crystal & space group & case & method & surface energy [J m⁻²] \\
\hline
Ni2Sn & P63/mmc & (11-20) surface, no spin & r2SCAN+rVV10 & 1.47 \\
In5As3Se3 & Cm & (13-3) surface & r2SCAN+rVV10 & 0.69 \\